crystal	method	remark	standard deviation over sites beside voids of the energy as two hydroxyls less that as the whole molecule [eV]
one extra H2O molecule (intact or dissociated into two OH groups) in amorphous In-Ga-Zn-O (In:Ga:Zn = 3:2:1)	HISS	a learned potential made the glass; not checked against measurements, and a related check on crystals missed	0.44